Simulation summary

According to HSE06, interstitial O in non-crystalline In-Ga oxide of metal ratio In:Ga = 1:2 (peroxide-type site, coordination in charge state 0: O_a (Ga 1.83 Å, In 2.26 Å), O_b (In 2.14 Å, In 2.45 Å)) (remark: a learned potential made the glass; not checked against measurements, and a related check on crystals missed; a single hole may be bound too weakly; one site in one model; includes a lasting rearrangement of the glass) has an effective two-electron correlation energy (U_eff) of -0.66 eV.
According to HSE06 (relaxed in HSE06), self-trapped holes (a peroxide at charge +2) in amorphous InGaZnO4 (on atoms within a few Å of an O site at the top of the valence band, originally bonded to Zn at 1.97 Å, Ga at 1.99 Å, In at 2.13 Å, Zn at 2.16 Å) (remark: a learned potential made the glass; not checked against measurements, and a related check on crystals missed; one site in one model) has an effective two-electron correlation energy (U_eff) of -0.93 eV.